Ti3SeTe5 in P3m1, No. 156, [1-100]–[11-20] shear strain: +4.5% / LAK / N(E) within ~0.2 eV of EF: 0.393 states/eV per atom
CeFe2Al3 intermetallic in P6/mmm, No. 191 / GGA-PBEsol (remark: not the ground state) / N(E) within ~0.2 eV of EF: 1.595 states/eV per atom / spin polarization near the Fermi level: -31.05 % / maximum site-projected spin moment: 1.574 Bohr magnetons / Voigt–Reuss–Hill shear modulus: 62.94 GPa / Hill-averaged Young's modulus: 154.8 GPa / elastic stiffness coefficient c11: 168.8 GPa
niobium silver germanide (NbAgGe2) in P4/nmm, No. 129 / GGA-PBEsol / N(E) within ~0.2 eV of EF: 0.334 states/eV per atom / Voigt–Reuss–Hill shear modulus: 65.23 GPa / Hill-averaged Young's modulus: 170.0 GPa / elastic stiffness coefficient c11: 222.7 GPa / elastic stiffness coefficient c12: 147.0 GPa / elastic stiffness coefficient c13: 89.72 GPa
TiIrCu4 intermetallic in F-43m, No. 216 / AM05 / N(E) within ~0.2 eV of EF: 0.776 states/eV per atom